First-principles data

An O atom (bonded to 1 H at 0.96 Å, 1 Zn at 2.04 Å, 1 Hf at 2.16 Å and 1 In at 2.28 Å; bonded to the added H; 1.2 Å into the amorphous In3GaZn2O8 from the interface) at an O vacancy with added NH (charge +2; 0.4 Å into the amorphous In3GaZn2O8 from the interface) in a stack of a-HfO₂-coated a-In₃GaZn₂O₈ was studied in HSE06 ΔSCF (remark: atoms' shifts narrowly missed their lab check; one small model of the interface; includes a wider rearrangement of the stack; the passivant doesn't stay bonded at the defect; a lower structure may be missing), where its core-level O 1s binding-energy shift (relative to the mean line inside the amorphous In3GaZn2O8 without the defect) equals 1.89 eV. Within PBEsol on r2SCAN geometries, Pt_Ti substitutional defect in amorphous TiB₂ (averaged over sites) (remark: not checked against measurements; a learned potential made the glass; sites were chosen for an easy hop of the host's atom) is found to have a barrier to hop into a neighbouring Ti vacancy of 1.10 eV. the aqueous cleavage of the B-O bond of B(OH)F-OSi(OH)3 (a cluster model of borosilicate glass) by HO2⁻ (keeping its O-O bond) (3 added explicit waters, c(etchant) = 1 mol/L, along the associative path) was studied in ωB97M-V/SMD//B3LYP-D4 (remark: this method missed its lab check), where its gas-phase electronic part of the Gibbs energy barrier at 25 °C equals 85.5 kJ/mol, its continuum solvation part of the Gibbs energy barrier at 25 °C equals 9.4 kJ/mol, its zero-point part of the Gibbs energy barrier at 25 °C equals -9.2 kJ/mol, its thermal enthalpy part of the Gibbs energy barrier at 25 °C equals 3.1 kJ/mol and its entropic (-TΔS) part of the Gibbs energy barrier at 25 °C equals -7.8 kJ/mol. an uncharged 180° domain wall in an SnS-type monolayer of SnGeS₂ (Ge and S above, Sn and S below) (started on a row with a lower metal, two walls per 10 cells) was studied in r2SCAN+rVV10 (remark: not checked against measurements; the wall may be at a saddle, and functionals differ widely), where its wall energy (negative if stripes are preferred) equals 126.83 meV/Å, its wall width (from the steepest gradient between rows) equals 3.9 Å and its peak polar displacement between the walls as a share of the uniform layer's equals 1. Within harmonic transition-state theory on RPBE//rev-vdW-DF2, the O₂* → 2O* step on Rh(211) precovered with methylcyclopentadienyl (MeCp) at 1.7 per nm² (slab area 1.78 × 10⁻¹⁴ cm² per cell) (remark: the layer rearranges into a lower form than its reference; it may split as it lands; the layer has a lower arrangement that the search missed; counts from the reactant's rearranged layer; the top may be too high, as its layer is in a higher form than the reactant's) is found to have a log10 of the forward rate constant in s⁻¹ (200 °C) of 10.4, a log10 of the forward rate constant in s⁻¹ (300 °C) of 10.9 and a log10 of the forward rate constant in s⁻¹ (400 °C) of 11.2. The reaction Ga-O + H2O → Ga-OH + H-O of one molecule with one Ga-O bond in InGaZnO₄ in the amorphous state (one scissile bond (1.91 Å, chosen for a low TS), attacked Ga center bound to 5 O, leaving-group O to 2 Ga and 1 In at 104° and 105° to the scissile bond) was studied in r2SCAN on r2SCAN+rVV10 geometries (remark: barely checked against measurements; a learned potential made the glass; other bonds change too; probably about 0.2 eV too low, to judge by coupled cluster on molecules; the search is unsure in glasses with a metal; includes the molecule's move from another atom, where it may react more easily; a higher saddle may lie on the way), where its activation barrier (from the molecule's lowest state beside the bond) equals 0.87 eV. The nitrogen–sulfur complex (N(Si)–S(Si)) in diamond cubic elemental silicon [Fd3̄m] (total magnetic moment 0 μB for q = +1 and 1 μB for q = 0) was studied in HISS (remark: depends on the cell's size; this method missed its lab check), where its transition level above valence band (+1/0) equals 1.36 eV and its transition level below conduction band (+1/0) equals 0.06 eV. Within r2SCAN meta-GGA, an O atom (bonded to 2 Ga and 1 Zn; 2.86 Å from the defect) at interstitial H (charge +1; as a hydroxyl; nearest metals Zn at 2.4 Å, Ga at 2.4 Å, Ga at 2.6 Å, Zn at 2.6 Å and Ga at 2.8 Å) in a-Ga-Zn-O (cation ratio Ga:Zn = 2:1) (remark: not checked against measurements; a learned potential made the glass; includes a lasting rearrangement of the glass; without the cell's charged background, about 0.2 eV higher per unit of positive charge; with the core hole its sign may differ) is found to have an initial-state O 1s binding-energy shift (relative to its element's mean in the defect-free film) of 0.06 eV and an initial-state O 1s binding-energy shift (relative to the same atom without the defect) of -0.27 eV. Sb-segregated Mo(001)/TiN(001) coincidence interface (1 solute per 0.79 nm², 8:9 surface unit cell match, twist angle 45°, TiN strain -0.7% and -0.7%) was studied in r2SCAN meta-GGA (remark: not checked against measurements; an idealized interface, with no sites tried inside the TiN), where its free-surface segregation energy from a substitutional site in bulk Mo (negative if bound) (solute on the Mo fracture surface) equals -3.72 eV. Within r2SCAN+rVV10, a Si atom (in a molecule with no bond to the surface; bonded to 3 H and N) of intact adsorbed SiH3(NEt2) on OH-terminated α-cristobalite SiO₂(101) bearing 4.9 single Si–OH groups per square nanometer (adsorbate coverage of 0.61 per nm²) is found to have a shortest bond length Si-H of 1.48 Å, a longest bond length Si-H of 1.49 Å, a bond length Si-N of 1.75 Å and a height above the adsorbate-free surface's top heavy atom of 2.4 Å. An O atom (bonded to 3 In and 1 Zn; to 2 In and 1 Zn without the defect; 2.75 Å from the defect) at an O vacancy with one H 3.7 Å away (charge +1; as H on metal; the missing O was bonded to 3 In and 1 Zn; the metals nearest to the vacant site are Zn at 1.6 Å, In at 2.1 Å, In at 2.6 Å, Zn at 3.0 Å and In at 3.0 Å) in amorphous In-Ga-Zn-O (In:Ga:Zn = 5:1:3) was studied in r2SCAN meta-GGA (remark: such values missed their lab check; a learned potential made the glass), where its quadrupole coupling C_Q of ¹⁷O equals -2.24 MHz and its field-gradient asymmetry η equals 0.17. Within HSE06 on r2SCAN geometries, an O atom (bonded to 2 Ga and 1 Zn; 3.00 Å from the defect) at an O vacancy (charge 0; the missing O was bonded to 2 Ga and 1 Zn; nearest metals Ga at 1.3 Å, Zn at 1.8 Å, Ga at 2.4 Å, Ga at 2.9 Å and Zn at 3.5 Å) in a-Ga-Zn-O (cation ratio Ga:Zn = 5:1) (remark: such values missed their lab check; a learned potential made the glass) is found to have a quadrupole coupling C_Q of ¹⁷O of 5.42 MHz.